Computed values

We ran PBEsol on HSE06 geometries on Co on Al's site in wurtzite AlN (space group P63mc) (charge -2, spin 1, about C1 symmetry, nucleus: N with 3 Al at 1.81 Å and 1 Co at 2.14 Å, 2.14 Å from the atom with the most spin) and found that its isotropic hyperfine parameter A_iso of ¹⁴N is 2.88 MHz, its ¹⁴N anisotropic hyperfine constant b (A∥ = a + 2b) is 0.97 MHz, its ¹⁴N quadrupole coupling constant e²qQ/h is 0.69 MHz and its local spin population from Voronoi analysis is 0.024 electrons.